Simulation summary

compound & symmetry & theory & remark & ΔH$_f$ [eV atom⁻¹] \\
\hline
TiTe3 & P21/m & HSE06+D3(BJ) & - & -0.61 \\
K$_3$SbTe$_4$ & I-43m, cubic & vdW-DF-C09 & - & -0.72 \\
YInSiGeO$_7$ & P1, triclinic & r2SCAN & - & -2.67 \\
GaI$_2$ & C2/m, monoclinic & vdW-DF-cx & - & -0.83 \\
TiMoSi & P4/nmm, tetragonal & LDA & - & -0.55 \\
MgZn$_2$Cd$_3$Se$_3$Te$_3$ & Cm, monoclinic & HSE06 & - & -0.73 \\
GaSbS$_2$ & P2/c, monoclinic & r2SCAN & - & -0.45 \\
La$_3$Sc$_2$P$_4$As & Immm, orthorhombic & HSE06 & - & -1.63 \\
IrCu7 & P4/mmm & PBEsol & - & 0.07 \\
Os$_6$AlSi & P4/mmm, tetragonal & MS-PBEl & - & 0.33 \\
CsPbCl$_3$ & Cmcm, orthorhombic & HSE06 & - & -1.62 \\
TiSi$_2$O$_6$ & C2, monoclinic & rSCAN & doubtful: it includes the strain energy of another functional's geometry & -3.12 \\